r²SCAN molecular dynamics predicts that one impact of a neutral 25 eV H atom on Si(100)-(2×1):H with one H per dimer Si atom (θ = 0°, impact point 0.1 Å from the uppermost Si atom, impact parameter 0.58 Å to an H at +1.4 Å and 0.10 Å to an Si at 0 Å relative to the top, T_s = 0 K, at the instant of maximum projectile force) (remark: the pseudopotentials make the closest collision's repulsion too low; one trajectory, not a mean) has an internuclear distance between the projectile and the closest Si atom of 0.72 Å, a projectile depth below the topmost host atom (negative if above) of -0.66 Å and a projectile's kinetic energy of 3.01 eV.